DFT results

At the HSE06 on r2SCAN geometries level, an In atom (neighbours O at 2.04, 2.14, 2.18, 2.21 and 2.45 Å; H at 1.87 Å; nearest metal In at 3.27 Å; 1.87 Å from the defect) at an O vacancy holding one H (charge -1; as H on metal; the missing O was bonded to 3 In; nearest metals In at 1.7 Å, In at 1.9 Å, In at 2.2 Å, In at 3.3 Å and In at 3.7 Å) in amorphous form of In2O3 (remark: such values missed their lab check, which had only other elements; a learned potential made the glass; the structure isn't a minimum in HSE06; it may ionize in a larger cell; metals trap two of the electrons, and in HSE06 such forms are almost never as stable as charge +1) shows a ¹¹⁵In quadrupolar coupling constant C_Q of 314 MHz and a η (EFG) of 0.73.

According to DFT-r2SCAN, an In atom (bonded to 5 O; 2.44 Å from the defect) at an O vacancy holding one H (charge +1; as H on metal; the missing O was bonded to 1 In and 2 Ga; nearest metals Ga at 1.8 Å, Ga at 1.9 Å, In at 2.4 Å, Ga at 3.2 Å and Ga at 3.5 Å) in amorphous indium gallium zinc oxide with an atomic ratio of In:Ga:Zn = 1:4:1 (remark: such values missed their lab check, which had only other elements; a learned potential made the glass) has a ¹¹⁵In quadrupolar coupling constant C_Q of 281 MHz and a η (EFG) of 0.44.

According to r2SCAN with semicore states, an In atom (bonded to 6 O at 2.08 to 2.26 Å) in a-InGaO (In:Ga = 1:5) (defect-free quenched configuration #3) (remark: such values missed their lab check, which had only other elements; a learned potential made the glass; the sign means little, as η is near 1) has a ¹¹⁵In quadrupolar coupling constant C_Q of 152 MHz.

At the LAK on r2SCAN geometries level, an In atom (bonded to 5 O; 3.95 Å from the defect) at an O vacancy holding one H (charge -1; as H on metal; the missing O was bonded to 2 In and 2 Ga; nearest metals In at 1.6 Å, In at 2.0 Å, Ga at 2.2 Å, Ga at 3.0 Å and Ga at 3.3 Å) in a-InGaO (In:Ga = 2:1) (remark: such values missed their lab check, which had only other elements; a learned potential made the glass; it may ionize in a larger cell; metals trap two of the electrons, and in HSE06 such forms are almost never as stable as charge +1; includes a lasting rearrangement of the glass) shows a ¹¹⁵In quadrupolar coupling constant C_Q of -399 MHz.

According to HSE06 on r2SCAN geometries, an In atom (bonded to 6 O; 3.25 Å from the defect) at interstitial H (charge -1; as a hydroxyl; nearest metals In at 2.4 Å, In at 2.5 Å, In at 2.7 Å, In at 2.9 Å and Ga at 3.2 Å) in amorphous indium gallium zinc oxide with an atomic ratio of In:Ga:Zn = 10:1:1 (remark: such values missed their lab check, which had only other elements; a learned potential made the glass; it may ionize in a larger cell; metals trap two of the electrons, and in HSE06 such forms are almost never as stable as charge +1; includes a lasting rearrangement of the glass) has a ¹¹⁵In quadrupolar coupling constant C_Q of 193 MHz.

According to LAK on r2SCAN geometries, an In atom (bonded to 5 O and 1 H; to 6 O without the defect; 2.36 Å from the defect) at an O vacancy holding two H (charge +2; as one H on metal and a hydroxyl; the missing O was bonded to 3 In and 1 Zn; nearest metals In at 2.0 Å, Zn at 2.3 Å, In at 2.4 Å, In at 2.8 Å and Zn at 2.8 Å) in amorphous indium gallium zinc oxide with an atomic ratio of In:Ga:Zn = 2:1:3 (remark: such values missed their lab check, which had only other elements; a learned potential made the glass) has a ¹¹⁵In quadrupolar coupling constant C_Q of 157 MHz.

At the LAK on r2SCAN geometries level, an In atom (bonded to 5 O; 3.42 Å from the defect) at an O vacancy (charge +2; the missing O was bonded to 3 In; nearest metals In at 2.0 Å, In at 2.5 Å, In at 3.4 Å, In at 3.5 Å and In at 3.7 Å) in a-InZnO (In:Zn = 2:1) (remark: such values missed their lab check, which had only other elements; a learned potential made the glass) shows a ¹¹⁵In quadrupolar coupling constant C_Q of 140 MHz.

At the HSE06 on r2SCAN geometries level, an In atom (bonded to 5 O; 2.67 Å from the defect) at an O vacancy (charge +2; the missing O was bonded to 3 In; nearest metals In at 2.7 Å, In at 2.7 Å, Ga at 2.8 Å, In at 2.9 Å and In at 3.2 Å) in a-InGaO (In:Ga = 1:1) (remark: such values missed their lab check, which had only other elements; a learned potential made the glass) shows a ¹¹⁵In quadrupolar coupling constant C_Q of -206 MHz.

At the LAK on r2SCAN geometries level, an In atom (bonded to 5 O at 2.05 to 2.26 Å) in amorphous indium gallium zinc oxide with an atomic ratio of In:Ga:Zn = 5:1:3 (defect-free quenched configuration #5) (remark: such values missed their lab check, which had only other elements; a learned potential made the glass) shows a ¹¹⁵In quadrupolar coupling constant C_Q of 130 MHz.

According to r2SCAN with semicore states, an In atom (bonded to 6 O at 2.14 to 2.45 Å) in amorphous In-Ga-Zn oxide (In:Ga:Zn = 2:3:1) (defect-free, quenched sample 8) (remark: such values missed their lab check, which had only other elements; a learned potential made the glass) has a ¹¹⁵In quadrupolar coupling constant C_Q of 233 MHz.

At the LAK on r2SCAN geometries level, an In atom (bonded to 5 O; 3.04 Å from the defect) at an O vacancy holding two H (charge 0; as two H on metals; the missing O was bonded to 3 In and 1 Zn; nearest metals In at 2.1 Å, In at 2.1 Å, Zn at 2.3 Å, In at 2.5 Å and Zn at 2.9 Å) in amorphous In-Ga-Zn oxide (In:Ga:Zn = 3:1:1) (remark: such values missed their lab check, which had only other elements; a learned potential made the glass) shows a ¹¹⁵In quadrupolar coupling constant C_Q of -155 MHz.

According to LAK on r2SCAN geometries, an In atom (bonded to 6 O; to 5 O without the defect; 2.52 Å from the defect) at interstitial H (charge +1; as a hydroxyl; nearest metals In at 2.5 Å, Zn at 2.5 Å, Zn at 2.8 Å, In at 2.9 Å and In at 3.0 Å) in amorphous indium gallium zinc oxide with an atomic ratio of In:Ga:Zn = 3:2:1 (remark: such values missed their lab check, which had only other elements; a learned potential made the glass) has a ¹¹⁵In quadrupolar coupling constant C_Q of 175 MHz.